Computed values

Within SOGGA11, L12 TiCo3 (Pm-3m) (+1.6% uniaxial strain along [111]) is found to have a magnetization M of 0.69 μ_B/atom.